DFT results

EuAgTeF (No. 129) by HSE06 => me* 0.23 m0
In3Ga3Sb2As4 (Cm) by HSE06 => me* 0.03 m0
CsN3 (No. 166) by mBEEF => me* 0.81 m0
TlSrFCl2 (No. 11) by rev-vdW-DF2 => me* 0.73 m0
GaHI (No. 71) by r²SCAN (remark: doubtful) => me* 0.35 m0
CsAlC2S6 (No. 148) by mTASK (remark: doubtful) => me* 0.88 m0
RbAcSeTe (No. 160) by BEEF-vdW => me* 0.58 m0
MgCuP (No. 216) by LDA => me* 0.46 m0